Compound  Symmetry  System  Functional  Result
TiInTl$_{2}$Cl$_{6}$  #148  -  GGA-PBEsol  volume 28 A^3/atom
K$_{2}$SCl$_{4}$Br$_{2}$(101)  #87  film 17.0 angstroms in thickness  PBEsol+D3(BJ)  electron affinity 4.2 eV
GaAu$_{2}$Mn(110)  #225  film 4.5 angstroms in thickness  r²SCAN  electron work function 4.5 eV
MoW$_{4}$Ta$_{2}$  #8  -  GGA-PBEsol  E$_{form}$ -0.1 eV atom⁻¹